First-principles data

Si vacancy near the interface of SiO2 on the (1-100) face of 4H-SiC, site coordinated to 4 C in the 4H-SiC layer, at a distance of 2.8 Å from interface 1 / HSE06 (remark: one site in one model; shallow levels aren't counted; the defect moves or rebonds away from this site) / stable charge with the Fermi level at the VBM of 4H-SiC: 2 e / stable charge with the Fermi level at the CBM of 4H-SiC: -3 e